{"compound": "ordered In0.375Ga0.625Se", "space_group": "#8", "system": "freestanding sheet, N = 2 layers", "method": "PBE0@PBE", "computed direct band gap [eV]": 2.600}
{"compound": "ordered MoS1.5Te0.5", "space_group": "#11", "system": "freestanding sheet, N = 2 layers", "method": "r²SCAN+rVV10", "computed direct band gap [eV]": 1.424}